{"formula": "O dangling bond (backed by one Si) with added H near the interface of amorphous SiO2 on monolayer MoS2", "case": "d_int = 1.1 Å (in a-SiO₂, from interface #1)", "xc": "HSE06+D3(BJ)", "remark": "one site in one model; includes a wider rearrangement of the stack; the defect moves or rebonds away from this site; a lower structure may be missing; this method missed its lab check", "binding energy (positive if bound) relative to interstitial H 5.1 Å into the amorphous SiO2 (Fermi level at the VBM of monolayer MoS2) [eV]": 2.31}